Computed values

Within PBEsol on HSE06 geometries, interstitial H (charge +1; 1.1 Å into the amorphous SiO2 from the interface at the Si face (0001) of 4H-SiC; nearest its centre are H at 0.0 Å, C at 1.1 Å and H at 1.8 Å) in a stack of nitrided SiO2 on the polar faces of 4H-SiC (remark: atoms' shifts narrowly missed their lab check; one small model of the interface) is found to have a defect-induced initial-state ΔE_B(C 1s) for one atom at a distance of 1.1 Å from the defect center of -0.07 eV, a defect-induced initial-state ΔE_B(O 1s) for one atom at a distance of 2.4 Å from the defect center of 0.63 eV, a mean initial-state Si 2p core-electron binding energy shift (ΔCEBE) induced by the defect on 2 atoms lying 2.5 Å from its centre of 0.58 eV, a defect-induced initial-state ΔE_B(C 1s) for one atom at a distance of 2.7 Å from the defect center of 1.59 eV, a defect-induced initial-state ΔE_B(Si 2p) for one atom at a distance of 2.8 Å from the defect center of 1.09 eV and a defect-induced initial-state ΔE_B(Si 2p) for one atom at a distance of 3.1 Å from the defect center of 0.41 eV.